We ran ωB97M-V//ωB97X-D3(BJ) on gaseous Nb(NtBu)Cl (name: (tert-butylimido)chloroniobium) and found that its Nb 4d contribution to the hole orbital after ionisation without geometry relaxation is 86 %, its Cl 3p contribution to the hole orbital after ionisation without geometry relaxation is 7 %, its fraction of the vertically ionized orbital outside the occupied free-atom shells is 5 % and its RMS radius of the orbital vacated by vertical ionization is 1.4 Å.